Simulation summary

Within DFT-PBEsol, Mo₄Ru₅Rh₃Co₄ (space group Fmm2) is found to have an average bond length from Rh to its 12 closest atoms of 2.645 Å.
Pt2Co3Rh5Ni6 (space group Fmm2) was studied in DFT-r2SCAN, where its average bond length from Rh to its 12 closest atoms equals 2.611 Å.
Ru₂IrRhCo (space group C2/c) was studied in DFT-PBEsol, where its average bond length from Rh to its 12 closest atoms equals 2.663 Å and its average bond length from Ir to its 12 closest atoms equals 2.664 Å.
RuCo₄Rh₄ (space group Cm) was studied in DFT-PBEsol, where its average bond length from Rh to its 12 closest atoms equals 2.587 Å and its average bond length from Co to its 12 closest atoms equals 2.572 Å.
Ru₂Rh₂Co₅Pt (space group C2/m) was studied in DFT-PBEsol, where its average bond length from Rh to its 12 closest atoms equals 2.590 Å.
Within DFT-r2SCAN, Ru8CoRhNi6 (space group Cm) is found to have an average bond length from Rh to its 12 closest atoms of 2.616 Å and an average bond length from Co to its 12 closest atoms of 2.602 Å.